First-principles data

## RuCuGa (P4/nmm)
r2SCAN results
remark: without LO-TO splitting
highest-frequency Γ mode without LO–TO splitting: 253 cm^-1

## Ta2Si (I4/mcm), under biaxial strain of +1.5% in the (001) plane
HSE06 results
lowest optical-branch frequency at the BZ center (negative for an imaginary mode): 115.0 cm^-1

## ordered Cd0.5Hg0.5S (P-4m2), SL with (m, n) = (2, 2)
r2SCAN results
cell volume per atom: 25.7 A^3/atom

## RbYSTe (R3m)
HISS results
average electron effective mass: 0.50 m0

## ZrGe2N4 (R3m)
PBEsol results
lowest optical-branch frequency at the BZ center (negative for an imaginary mode): 88.39 cm^-1

## Cd2AsCl (I-42d)
HSE06 results
remark: without LO-TO splitting
highest-frequency Γ mode without LO–TO splitting: 246 cm^-1

## Ti3Si4C7 (R3m), biaxially strained by +2% in the (10-10) plane, cell otherwise fixed
r2SCAN results
lowest optical-branch frequency at the BZ center (negative for an imaginary mode): 55.79 cm^-1
average high-frequency dielectric constant: 11.12
static refractive index n(0) averaged over directions: 3.335

## MnHgSeTe (P3m1)
PET-OMat-S (machine-learned potential) results
remark: not the ground state; without LO-TO splitting
highest-frequency Γ mode without LO–TO splitting: 208 cm^-1

## Ga2Al5As2Sb5 (R3m)
MACE-MPA-0 (machine-learned potential) results
lowest optical-branch frequency at the BZ center (negative for an imaginary mode): 27.56 cm^-1

## AgAuIn2S4 (I-4)
GAM results
cell volume per atom: 26.1 A^3/atom

## Be2ZnCd3Te6 (P1)
PBEsol results
formation enthalpy: -0.36 eV per atom

## 3R-MoS2 (R3m), [0001] axis strained uniaxially by +3%
DSH results
calculated minimum direct band gap: 2.212 eV

## ZrV2GaN (Cmcm)
HSE06 results
calculated energy band gap: 0.00 eV

## RbKLaYO4 (P2/m)
CAM-B3LYP results
aggregate shear-wave velocity VS: 3.048 km/s
θD from the mean sound velocity: 385.2 K

## VMo2CrO6 (R3)
rMS-RPBEl results
average DOS within approximately ±0.2 eV of the Fermi level: 0.454 states/eV per atom

## Sc4Fe3RuIn4 (Imm2)
HSE06 results
magnetic moment: 0.47 μB/atom

## GaSe2 (P-1)
GAM results
calculated energy band gap: 0.57 eV

## CaGa2S2Se2 (Cccm)
r2SCAN results
harmonic average of the effective mass of holes over crystal directions: 0.688 m0

## CdGaSbSe (R3m)
MS-PBEl results
cell volume per atom: 29.3 A^3/atom

## Y2InSe (R-3m)
PBEsol results
θD from the mean sound velocity: 261.6 K

## HgSnF6 (R-3), with the lattice vectors of HgPbF6
r2SCAN results
avg. NN distance rNN: 2.021 Å
mean bond length between the Sn site and its 6 nearest neighbours: 1.980 Å

## CaTi2Pt2 (I4/mmm)
r2SCAN+SOC results
formation enthalpy: -0.90 eV per atom

## KBeSb (P6_3/mmc)
PET-OMAD-S+D3(BJ) (machine-learned potential) results
elastic stiffness constant C44: 21.51 GPa
Poisson's ratio (Hill): 0.222
polycrystalline longitudinal elastic wave velocity vl: 4.720 km/s
aggregate shear-wave velocity VS: 2.822 km/s
θD from the mean sound velocity: 316.7 K

## NiGaSn (F-43m)
r2SCAN results
average DOS within approximately ±0.2 eV of the Fermi level: 0.319 states/eV per atom
mean Fermi velocity ⟨vF⟩: 10.28 10⁵ m/s
intraband plasma frequency ωp (isotropic average): 7.343 eV
⟨ρλ⟩ (orientational average): 9.882 10⁻¹⁶ Ω m²